First-principles data

With CCSD(T)//ωB97X-D3(BJ), we obtain for the dipolar dissociation (DD) channel e⁻ + SnF2(OH) → [OH]⁻ + [SnF2]⁺ + e⁻ (gas phase) (remark: not checked against measurements) a thermochemical reaction threshold ΔE(0 K) of 10.96 eV.